First-principles data

Formula; System; Method; H-H bond length within the adsorbate [Å]
H₂(ads) on F-precovered Ru(0001) with an F areal density of 11.8 × 10^14 cm⁻²; in-plane cell area 1.02 nm²; rev-vdW-DF2; 0.75